HfAgZn [P-6m2, No. 187] by PBEsol → a 4.520 Å, lattice constant c 2.881 Å, crystal density 11.46 g/cc, mean nearest-neighbor separation 2.700 Å, shortest interatomic contact 2.610 Å
Ba<sub>3</sub>ZnN<sub>2</sub>O [P4/mmm, No. 123], (110) surface, 14.4 Å thin film by TASK → electron affinity (EA) 0.6 eV
AuIn2 [Fm-3m], Hf substituting for In, 12.5% Hf by PBEsol → density of states N(E) averaged over approximately E<sub>F</sub> ± 0.4 eV 0.412 states/eV per atom
MgCd<sub>2</sub>STe<sub>2</sub> [Cm, No. 8] by PBEsol → arithmetic mean of the Voigt and Reuss shear moduli 14.35 GPa, modulus of elasticity (Hill average) 38.88 GPa, Poisson's ratio ν<sub>H</sub> in the Hill approximation 0.355, longitudinal sound velocity v<sub>l</sub> (polycrystalline) 3.605 km s⁻¹, S-wave velocity of the polycrystalline material 1.710 km s⁻¹
ordered Hg<sub>0.5</sub>Zn<sub>0.5</sub>S, (110) thin film, film thickness ~8 Å, plane indexed on the ordered lattice, Te replacing the outermost S atoms by LDA → IP 5.4 eV
La<sub>5</sub>NiTe<sub>2</sub> [Pbam, No. 55], (100) surface, 8.1 Å thin film by HSE06 (remark: doubtful: it includes the strain energy of another functional's geometry) → surface energy 0.6 J m⁻²
Mn<sub>6</sub>CoGe [C2/m, No. 12] by PBEsol → total magnetic moment per atom 1.0 Bohr magnetons per atom
tetragonal potassium niobate, substitutional ruthenium on the niobium site, 1 of 8 replaced by PBEsol+SOC → M<sub>tot</sub> per cell 2.983 Bohr magnetons, largest local magnetic moment (spin contribution) 1.684 Bohr magnetons, maximum absolute m<sub>orb</sub> over all atomic sites 0.034 Bohr magnetons
Ba<sub>2</sub>AuAg<sub>3</sub>Sn<sub>4</sub> [P-4m2, No. 115], neutral barium monovacancy, 30-atom supercell, elemental reference states by r2SCAN → energy of formation 3.8 eV
ordered AlAs<sub>0.5</sub>Sb<sub>0.5</sub> [I-42d, No. 122], substitutional gallium on the aluminum site, doped with 5% gallium by HSE06 → a 5.927 Å, lattice constant c 11.81 Å, ⟨d⟩ from the doped site to its 4 NNs 2.566 Å, change in average atomic volume -0.063 %
Sc<sub>2</sub>ZrN<sub>2</sub> [R-3m, No. 166], (11-20) surface, 8.0 Å thin film by PET-OMat-S (machine-learned potential) → surface energy 1.7 J m⁻²
PbTe (lead telluride) [P6<sub>3</sub>/mmc, No. 194], (11-20) surface, 13.5 Å thin film by HISS → theoretical E<sub>g</sub> 1.0 eV [experiment: bulk PbTe (Fm-3m): band gap 0.31 eV (direct)]
TiCrIrZn [F-43m, No. 216], (110) surface, 4.3 Å thin film by LDA → E<sub>vac</sub> − E<sub>F</sub> 4.5 eV
Hf4Zr2CN5 [C2/m], (010) surface, 14.5 Å film by PET-OMat-S (machine-learned potential) → surface energy 2.3 J m⁻²
Mo<sub>4</sub>W<sub>5</sub>Ir<sub>3</sub>Pt<sub>3</sub>Al<sub>9</sub> [P1, No. 1] by r2SCAN → enthalpy of mixing ΔH<sub>mix</sub> from the P3 end members Mo<sub>3</sub>IrPtAl<sub>3</sub> and W<sub>3</sub>IrPtAl<sub>3</sub> -0.301 meV per atom
NiAu<sub>2</sub>Sb<sub>6</sub> [P-31m, No. 162], (11-20) surface, 13.6 Å thin film by optB88-vdW → E<sub>vac</sub> − E<sub>F</sub> 4.7 eV